DFT results

Task: estimate the RPBE//rev-vdW-DF2 result for the reaction Ru(dmbd)(CO)3* → Ru(CO)3* + dmbd* on Ru(10-15) precovered with 11.8 H per nm² (1.69 nm² cell, dmbd: 2,3-dimethylbutadiene) (remark: DFT didn't follow the whole path).
Answer: E_TS relative to the gas-phase reactant 1.37 eV